Computed values

[harmonic transition-state theory on RPBE//rev-vdW-DF2] Ru(acac)3(ads) → Ru(CH₃C(O)CHC(CH₂)O)(acac)2(ads) + H(ads) on NH-precovered Ru(0001) (5.7 NH/nm²), 1.59 nm² cell, acac: acetylacetonate (remark: any barrier to entering the layer is left out; may be too fast, as any rise to the separated fragments isn't counted): log10 of the unblocked reaction probability per gas-surface encounter at 300 °C (no blocking by the layer) = -32.7